Task: estimate the BEEF-vdW result for Ba3Ge2Pb2Zn2 in Cm.
Answer: formation enthalpy -0.5 eV/atom

Q: What does PBEsol give for Ni2AgIn2 in P3m1?
A: The bulk modulus is 117 GPa.

Task: estimate the TASK result for HfS3 (hafnium trisulphide) in P21/m (+1.5% [100] uniaxial strain).
Answer: hole effective mass mh* harmonically averaged over directions 0.883 m₀

Task: estimate the MACE-MPA-0 (machine-learned potential) result for Bi2Ir2O7 (bismuth iridate) in Fd-3m.
Answer: formation enthalpy -1.2 eV/atom

Task: estimate the PBEsol result for Au8Hf in I4/mmm.
Answer: D(E) averaged from about 0.2 eV below to about 0.2 eV above EF 0.446 states/eV per atom

Q: What does PET-OMat-S (machine-learned potential) give for Al6CuIr2Ni in Amm2 (remark: without LO-TO splitting)?
A: The highest optical phonon frequency at Γ is 396 cm⁻¹.

Task: estimate the r2SCAN+rVV10 result for CS2 (carbon bisulfide) in Cmce (-2.4% biaxial strain parallel to (001)).
Answer: volume per atom 25 A^3/atom

Task: estimate the rev-vdW-DF2 result for Sn5Si2C7 in R3m.
Answer: volume per atom 14 A^3/atom